1. Ba2TeO5 in C2/c, monoclinic: GGA-PBEsol average distance from the Ba site to its 7 nearest neighbors 2.730 Å